First-principles data

| Compound | Space group | System | Method | Remark | Result |
|---|---|---|---|---|---|
| monoclinic ordered PtGe₀.₃₇₅Si₀.₆₂₅ | Pm, monoclinic | - | PBEsol | - | formation energy -0.64 eV per atom |
| tetragonal Pb₂TiSnO₆ | P4/mmm, tetragonal | at a pressure of 9 GPa | PBE | - | change in volume -4.946 % |
| GeSi3C6 | R3m | at 4 GPa | rev-vdW-DF2 | - | change in volume -3.430 % |
| BaCaHf2O6 | P4/mmm | - | HSE06@PBE | - | calculated band gap 5.39 eV |
| tetragonal BaSrNiAsO₆ | P4/nmm, tetragonal | - | PET-OMat-S (machine-learned potential) | - | shear modulus (Hill average) 65.54 GPa; Young's modulus (Hill average) 166.0 GPa; highest zone-centre vibration of the computed cell 666.8 cm⁻¹; energy relative to the F-43m order -9.044 meV/atom |
| Ge2SSe | R-3m | - | LDA | - | formation energy -0.30 eV per atom |
| tetragonal Pb₂MnFeO₆ | P4/mmm, tetragonal | - | LDA | - | net magnetic moment 0.60 μB per atom |
| tetragonal Sr₂AlNbO₆ | P4/mmm, tetragonal | - | HSE06 | - | calculated band gap 1.63 eV |
| orthorhombic MnSnH₃ | Cmcm, orthorhombic | - | PBE+D3(BJ) | - | volume 9.0 Å³ per atom |
| trigonal In₈WSSe₆ | P3m1, trigonal | - | rVV10 | - | lattice constant a 4.058 Å; lattice constant c 32.97 Å; density 5.681 g/cm³; mean distance to the nearest neighbour 2.680 Å |
| rhombohedral CoNiTi₂O₆ | R3, rhombohedral | +1.2% strain applied along the [0001] axis | HSE03 | not the ground state | net magnetic moment 0.50 μB per atom |
| tetragonal AgLiMnS₂ | I4̄m2, tetragonal | - | PBEsol | not the ground state | calculated band gap 0.00 eV |